DFT results

Q: What does SevenNet-l3i5+D3(BJ) (machine-learned potential) give for Mo1 Se4 W1 (P2$_{1}$/m, monoclinic) (-2.4% uniaxial strain parallel to [100])?
A: The elastic strain energy is 2.941 meV/atom and the σ (uniaxial, tension positive) is -1.837 GPa.

Task: estimate the SCAN result for Ge2ZrTiO6 (I4mm) (remark: doubtful: it includes the strain energy of another functional's geometry).
Answer: ΔH$_{f}$ -2.43 eV atom⁻¹